Calculated properties

Within r²SCAN, InZnIr(102) (Pnma, #62) is found to have a surface energy γ of 1.24 J/m2.
Al₈Fe₄Th(111) (I4/mmm, #139) was studied in r²SCAN, where its surface energy γ equals 1.76 J/m2.
Within r²SCAN, Cu₃YS₃(112̄6) (R3̄, #148) is found to have a surface energy γ of 0.54 J/m2.
Within r²SCAN, GaTa₄Si(112) (P4/mcc, #124) is found to have a surface energy γ of 2.55 J/m2.
Within r²SCAN, the (10-12) surface of V4AlC3 MAX phase (P63/mmc) is found to have a surface energy γ of 2.37 J/m2.
rhodium ditelluride(201) (Pa3̄, #205) was studied in PBEsol, where its surface energy γ equals 0.73 J/m2.
PbNiCe(310) (F4̄3m, #216) (spin-restricted) was studied in r²SCAN, where its surface energy γ equals 1.23 J/m2.
samarium tribromide(010) (Cmcm, #63) was studied in r2SCAN+rVV10, where its surface energy γ equals 0.13 J/m2.
Within r²SCAN, NiSc₂Si₃(303̄1) (P6/mmm, #191) (spin-restricted) is found to have a surface energy γ of 1.53 J/m2.
Within r2SCAN+rVV10, Pd₁₅MoLa₁₆Sb₃₂(110) (I4̄2m, #121) is found to have a surface energy γ of 1.05 J/m2.
Within r2SCAN+rVV10, the (001) surface of MgHgS2 (P-4m2) (remark: may be polar) is found to have a surface energy γ of 1.70 J/m2.
carbon bisulfide(203) (Cmce, #64) was studied in r2SCAN+rVV10, where its surface energy γ equals 0.11 J/m2.
ZnCa₁₇Sr₉O₂₇(112̄0) (R3m, #160) was studied in r²SCAN, where its surface energy γ equals 1.44 J/m2.
Within r2SCAN+rVV10, the (110) surface of Ca11Cu4In9 (Cmmm) is found to have a surface energy γ of 0.86 J/m2.
Within r2SCAN+rVV10, AlRuY(210) (Pnma, #62) is found to have a surface energy γ of 1.64 J/m2.
C15 Al₂Sc(331) was studied in r2SCAN+rVV10, where its surface energy γ equals 1.70 J/m2.
silicon(IV) selenide(0001) (P3̄m1, #164) was studied in r2SCAN+rVV10, where its surface energy γ equals 0.15 J/m2.
AlFeMn(112̄4) (P6₃/mmc, #194) was studied in r²SCAN (remark: perhaps lowered by a distortion), where its surface energy γ equals 1.91 J/m2.
BiCuSr(101̄2) (P6₃/mmc, #194) was studied in r²SCAN, where its surface energy γ equals 0.66 J/m2.
Within r²SCAN, Pd₅CaP₂(103) (Immm, #71) is found to have a surface energy γ of 1.06 J/m2.
Within r²SCAN, Zn₂Au₄Ag₅(112) (C2/m, #12) is found to have a surface energy γ of 0.94 J/m2.
Within r²SCAN, Ni₅Hf₃(001) (Cmcm, #63) (spin-restricted) is found to have a surface energy γ of 2.03 J/m2.
Within r²SCAN, rocksalt titanium(IV) carbide(100) (Fm3̄m, #225) is found to have a surface energy γ of 1.78 J/m2. As measured, TiC (Fm-3m) has a mean surface energy of 1.19 J/m² (face).
RhNaSe₂(101̄4) (R3̄m, #166) was studied in r2SCAN+rVV10, where its surface energy γ equals 0.69 J/m2.